First-principles data

| compound | symmetry | system | method | remark | result |
|---|---|---|---|---|---|
| Ti10PdSb5 | C2 | neutral palladium on the titanium site (PdTi) (6-fold site), 32 atoms per supercell, pure elements as reference | HSE06 | doubtful: it includes the strain energy of another functional's geometry | defect formation energy 0.4 eV |
| Li2MgZrSeS3 | Pm | - | QSGW | - | calculated band gap 2.0 eV |
| SnMoSe4 | Cm | 2D sheet, 4-layer-thick film | r²SCAN+rVV10 | - | calculated band gap 0.0 eV |
| SrSiV2O8 | P-3 | (10-10) surface, 4.6 Å film | r²SCAN | - | E_vac − E_CBM 5.2 eV |
| L21 Co2FeAl | - | substitutional antimony impurity at the iron site (SbFe), 1 out of 8 | optB88-vdW | doubtful | DOS within ~0.4 eV of E_F 0.574 states/eV per atom; spin polarization near E_F -25.10 % |
| Cu2AlBSe4 | I-4 | - | r²SCAN+D3(BJ) | - | conduction-band effective mass 0.16 m₀ |
| SrS3 (0 1 0) surface | Aea2 | film thickness 8.1 Å | HISS | - | valence band maximum below the vacuum level 6.0 eV |
| Sc3SiC | Pm-3m | substitutional lead impurity at the silicon site (PbSi), 1 out of 8 | r²SCAN | - | unit-cell edge length a 4.434 Å; ⟨d⟩ from the doped site to its 12 NNs 3.207 Å; relative variation of the volume per atom 1.025 % |
| RuRh2Pt6 (0 1 0) surface | C2/m | film thickness 5.8 Å | optPBE-vdW | - | work function φ 5.6 eV |
| Ga2BAs3 | I-4m2 | (100) surface, 5.6 Å film | PBEsol | doubtful | work function φ 5.0 eV |
| LaPdAuIn | R3m | substitutional nickel impurity at the gold site (NiAu), 1 out of 8 | r²SCAN | - | substitution energy 0.9 eV |
| ZrFe4Al8 | C2/m | neutral Zr-on-Al antisite (14-fold site), 26-atom cell | HISS | - | DOS within ~0.4 eV of E_F 0.286 states/eV per atom; spin polarization near E_F -20.00 %; net spin magnetic moment per cell 16.96 Bohr magnetons; largest local magnetic moment (spin contribution) 2.664 Bohr magnetons |